Calculated properties

DD-RSH-CAM predicts that an arsenic-on-zinc substitution (As(Zn)) in ordered Mg0.25Zn0.75Se (space group P-43m, No. 215) (alloy with an ordered atomic arrangement) has a minimum As–Se interatomic distance in charge state +3 of 2.35 angstrom, an off-centre displacement of the As atom at charge +3 of 0.03 angstrom, a minimum As–Se interatomic distance in charge state +2 of 2.48 angstrom, an off-centre displacement of the As atom at charge +2 of 0.00 angstrom, a minimum As–Se interatomic distance in charge state +1 of 2.58 angstrom and an off-centre displacement of the As atom at charge +1 of 0.01 angstrom.